AlGa2ScO6 in Cm, neutral vacant gallium site (site 1 of 2), 30-atom supercell, referenced to the pure elements
functional: GGA-PBEsol
remark: doubtful
energy of formation: 8.37 eV

Al4MoTi in Amm2, neutral vacant aluminum site (site 2 of 4), -1% biaxial epitaxial strain on (010) (ordered-phase indexing), 36-atom simulation cell, elemental phases as reference
functional: LDA
remark: doubtful: it includes the strain energy of another functional's geometry
energy of formation: 1.70 eV

YLa5O9 in P3m1, neutral vacant lanthanum site (site 5 of 5), 45-atom supercell, referenced to the pure elements
functional: GGA-PBE
energy of formation: 11.83 eV

NbTi2CN2 in P3m1, neutral vacant titanium site (next to 6 N), 24-atom supercell, referenced to the pure elements
functional: WC
remark: doubtful: it includes the strain energy of another functional's geometry
energy of formation: 3.95 eV

In5GaN6 in P3m1, neutral indium self-interstitial, 36-atom supercell, referenced to the pure elements
functional: PET-OMat-S (machine-learned potential)
energy of formation: 3.85 eV

ferroelectric TaLiO3 in R3c, neutral hydrogen in an interstitial position, 40-atom supercell, referenced to the pure elements
functional: GGA-PBE
remark: doubtful: it includes the strain energy of another functional's geometry
energy of formation: 1.59 eV

ordered Ga1.5Al0.5O3 in R3, neutral gallium on the aluminum site, 40-atom supercell, referenced to the pure elements
functional: PET-MAD-S 1.6 (machine-learned potential)
energy of formation: 3.08 eV

wurtzite MgO, neutral oxygen self-interstitial, in the magnesium-rich limit, using a cell of 36 atoms
functional: MACE-MPA-0 (machine-learned potential)
energy of formation: 6.63 eV

tetragonal GeO2, neutral vacant oxygen site, in the germanium-rich limit, using a cell of 24 atoms
functional: GGA-PBEsol
energy of formation: 2.03 eV

ordered Hf0.6Zr0.4Se2 in P-3m1, neutral hydrogen in an interstitial position, 45-atom supercell, referenced to the pure elements
functional: LDA
remark: doubtful: it includes the strain energy of another functional's geometry
energy of formation: 0.68 eV

InGa5P5As in P3m1, neutral Ga-on-As antisite, 48-atom cell, from the pure elements
functional: SevenNet-l3i5 (machine-learned potential)
energy of formation: 1.38 eV

Ga5BP6 in P3m1, neutral boron on the gallium site (site 2 of 5), 36-atom supercell, referenced to the pure elements
functional: GGA-PBEsol
energy of formation: 0.63 eV

ordered Sn0.125Ge0.875 in P3m1, neutral vacant germanium site (site 1 of 7), in the tin-rich limit, using a cell of 32 atoms
functional: MACE-MPA-0 (machine-learned potential)
energy of formation: 2.01 eV

cubic spinel In2ZnO4, neutral vacant zinc site, 28-atom supercell, referenced to the pure elements
functional: SevenNet-l3i5 (machine-learned potential)
energy of formation: 5.90 eV

ordered Cd0.5Zn0.5SnO3 in R3, neutral zinc on the cadmium site, 40-atom supercell, referenced to the pure elements
functional: LDA
remark: doubtful: it includes the strain energy of another functional's geometry
energy of formation: -0.03 eV

WTaN2 in Imm2, neutral vacant tungsten site, 32-atom supercell, referenced to the pure elements
functional: GGA-PBEsol
energy of formation: -1.67 eV